Simulation summary

At the HSE06 level, the Ti interstitial (Tiᵢ) in amorphous Al₂O₃ (average over sites) (remark: this method missed its lab check; a learned potential made the glass) shows a vertical level above valence band (charge +3 to +2) of 4.54 eV, a vertical level below conduction band (charge +3 to +2) of 0.93 eV, a vertical level above valence band (charge +2 to +3) of 1.05 eV, a vertical level below conduction band (charge +2 to +3) of 4.41 eV, a vertical level above valence band (charge +1 to +2) of 2.37 eV and a vertical level below conduction band (charge +1 to +2) of 3.09 eV.